formula, case, theory, remark, "log10 of the equilibrium fractional coverage by the intact molecule, ignoring reactions (250 °C)"
amorphous SiO2 with 4.1 OH per nm², "benzaldehyde adsorbed, 1.45 nm² cell, gas at 10 Pa", transition-state theory on optB88-vdW//r2SCAN+rVV10, not checked against measurements; one patch of a glass that a learned potential made; the slab has a lower form, -0.6
a-HfO₂ (6.7 OH/nm²), "HfCl4 adsorbed on a full inhibitor layer of (dimethylamino)trimethylsilane (bound by SiMe3(NMe2) + H* → SiC3H9* + C2H7N; 2.5 per nm²), A = 1.19 nm², P = 10 Pa", transition-state theory on HSE06-D3(BJ)//r2SCAN+rVV10, not checked against measurements; one patch of a glass that a learned potential made; with estimated vibrations, -0.5